DFT results

Within HSE06@PBE, tetragonal silver gallium sulfide(110) surface (8.0 Å thick film) is found to have an electron affinity χ of 3.9 eV. Within HSE12s, full-Heusler Sr₂AuBi(110) surface (8.3 Å thick film) (remark: doubtful: the gap is so narrow that the bands may be crossed or inverted) is found to have a calculated minimum direct band gap of 0.219 eV. Hf₂ZrV₂Se₁₀ (space group C2/m, monoclinic) was studied in r2SCAN+rVV10, where its magnetization M equals 0.2 μB per atom. Ba₄SrCa₃Te₈ (space group R3̄m, rhombohedral) was studied in TM (remark: doubtful: it includes the strain energy of another functional's geometry), where its heat of formation equals -1.8 eV/atom.